Task: estimate the DFT-PBEsol result for a (110) film of Na2Se (about 10 Å thick).
Answer: ionisation energy 4.62 eV

Task: estimate the DFT-PBE result for the (112̄0) facet of magnesium zinc oxide (MgZnO₂) (P3m1) (6.5-Å-thick slab).
Answer: ionisation energy 5.53 eV